Calculated properties

Sc$_2$Zr$_3$Ru$_2$ (C2/m, No. 12) by DFT-r2SCAN => incompressibility 101 GPa
C$_{16}$H$_{11}$N$_3$ (P-1, No. 2) by r2SCAN+rVV10 => modulus of elasticity in shear 4.6 GPa, tensile modulus 12.2 GPa, Poisson coefficient 0.33, density 1.44 g/cm^3, modulus of hydrostatic compression 11.6 GPa, Ranganathan–Ostoja-Starzewski anisotropy index 6.2
Zr5AgPb3 (P63/mcm) by DFT-r2SCAN => electron occupation of the 4d subshell per zirconium atom 3.1, occupied Zr 4d band centre relative to E$_F$ -1.55 eV, electron occupation of the 4d subshell per silver atom 9.7, occupied Ag 4d band centre relative to E$_F$ -5.41 eV, electron occupation of the 6s subshell per lead atom 1.4, occupied Pb 6s band centre relative to E$_F$ -9.21 eV
CsPtIO$_6$ (P312, No. 149) by DFT-r2SCAN => I NQCC (absolute value) 136 MHz, highest I NQR frequency 40.7 MHz, main component V$_{zz}$ of the EFG tensor at O -15.0 ×10²¹ V/m², O-site field-gradient asymmetry parameter 0.73, O NQCC (absolute value) 9.28 MHz, highest O NQR frequency 2.57 MHz
Sr$_2$Zn$_3$InSn$_4$ (P-4m2, No. 115) by DFT-r2SCAN (remark: metallic, and in good metals electrons carry most of the heat) => Pugh's ductility index (B/G) 3.44, v$_l$ 3.35 km/s, shear-wave speed c$_s$ 1.53 km/s, v$_m$ 1.73 km/s, T$_D$ 174 K, minimum lattice thermal conductivity 0.41 W m-1 K-1
Mg$_{14}$InBi (P-6m2, No. 187) by DFT-r2SCAN => ρ × λ (worst axis) 18.9 ×10⁻¹⁶ Ω m²
BaPd$_4$BiAs$_2$ (P4/mmm, No. 123) by DFT-r2SCAN => main component V$_{zz}$ of the EFG tensor at Ba -6.52 ×10²¹ V/m², Ba-site field-gradient asymmetry parameter 0.00, Ba NQCC (absolute value) 37.2 MHz, highest Ba NQR frequency 18.6 MHz, main component V$_{zz}$ of the EFG tensor at Bi 8.23 ×10²¹ V/m², Bi-site field-gradient asymmetry parameter 0.00
CsScCrCl$_6$ (C2, No. 5) by r2SCAN+U+rVV10 => saturation magnetization 0.17 T
Ba$_3$Sr$_2$Si$_2$N$_6$ (C2/c, No. 15) by DFT-r2SCAN => average Bader volume per Ba atom 25.8 Å3, average Bader volume per Sr atom 18.6 Å3, average Bader volume per Si atom 3.7 Å3, average Bader volume per N atom 19.1 Å3
CaIrF$_6$ (Fm-3m, No. 225) by DFT-r2SCAN => d$_{NN}$(Ir–F) 1.94 Å, d$_{NN}$(Ca–F) 2.24 Å
KYMnS$_3$ (Cmcm, No. 63) by r2SCAN+rVV10 => main component V$_{zz}$ of the EFG tensor at K -0.21 ×10²¹ V/m², K-site field-gradient asymmetry parameter 0.69, K NQCC (absolute value) 0.305 MHz, highest K NQR frequency 0.164 MHz, main component V$_{zz}$ of the EFG tensor at Y 4.84 ×10²¹ V/m², Y-site field-gradient asymmetry parameter 0.44
V$_4$InGeC$_2$ (P-6m2, No. 187) by DFT-r2SCAN => unscreened intraband plasma energy 3.37 eV, lowest of the three principal unscreened plasma energies 2.22 eV, first (lowest) plasmon energy 18.22 eV, α$_s$ (opaque sample) 46 %, visible transmittance T$_{vis}$ at a film thickness of 10 nm 23 %, hyperbolic bandwidth 0.00 eV
CaFe$_6$Ge$_6$ (P6/mmm, No. 191) by DFT-r2SCAN => mean net atomic charge of Ca from Bader analysis 1.28 e, mean net atomic charge of Fe from Bader analysis 0.15 e, mean net atomic charge of Ge from Bader analysis -0.37 e
Sr$_2$ZnO$_3$ (Immm, No. 71) by DFT-r2SCAN => mean net atomic charge of Sr from Bader analysis 1.56 e, mean net atomic charge of Zn from Bader analysis 1.13 e, mean net atomic charge of O from Bader analysis -1.42 e
CsTlGeSeS$_2$ (C2/m, No. 12) by r2SCAN+rVV10 => m*$_h$,b 0.56 mₑ, m$_h$ at 16° to [100] 2.8 mₑ, m$_h$ at 16° to the (001) plane normal 7.0 mₑ
Fe2PtGa (P4/mmm) by DFT-r2SCAN => electron occupation of the 4p subshell per gallium atom 2.6, occupied Ga 4p band centre relative to E$_F$ -4.52 eV
BaMnF$_5$ (C2/c, No. 15) by r2SCAN+U => Mn NQCC (absolute value) 18.9 MHz, highest Mn NQR frequency 5.08 MHz
ScRhAl$_5$ (P4/mmm, No. 123) by DFT-r2SCAN => ω$_p$ 4.97 eV, r.m.s. Fermi speed 7.30 ×10⁵ m/s, bulk resistivity × electron mean free path 15.1 ×10⁻¹⁶ Ω m², min. plasma freq. 4.10 eV, maximum plasma frequency 5.36 eV, resistivity × MFP along the best axis 13.3 ×10⁻¹⁶ Ω m²
Sc4Ni2Ru (R-3m) by DFT-r2SCAN => modulus of elasticity in shear 45.9 GPa, tensile modulus 119 GPa, Poisson coefficient 0.30, density 5.33 g/cm^3, modulus of hydrostatic compression 96.7 GPa, Ranganathan–Ostoja-Starzewski anisotropy index 1.0
TlCeP$_2$Se$_6$ (P2$_1$/c, No. 14) by r2SCAN+rVV10 => volume 27 Å³/atom
CsRbPtTe$_2$ (Imm2, No. 44) by r2SCAN+rVV10 => mean net atomic charge of Cs from Bader analysis 0.73 e, mean net atomic charge of Rb from Bader analysis 0.78 e, mean net atomic charge of Pt from Bader analysis -0.52 e, mean net atomic charge of Te from Bader analysis -0.50 e
YScCu$_2$As$_4$ (P4mm, No. 99) by DFT-r2SCAN => unscreened intraband plasma energy 5.14 eV, lowest of the three principal unscreened plasma energies 1.42 eV, first (lowest) plasmon energy 17.19 eV, α$_s$ (opaque sample) 44 %, visible transmittance T$_{vis}$ at a film thickness of 10 nm 29 %, hyperbolic bandwidth 0.72 eV
Li$_4$Mg$_2$HgTl (P-4m2, No. 115) by DFT-r2SCAN => volume 19 Å³/atom
CsGaHP$_3$O$_{10}$ (Pca2$_1$, No. 29) by DFT-HSE06 => computed band gap 7.0 eV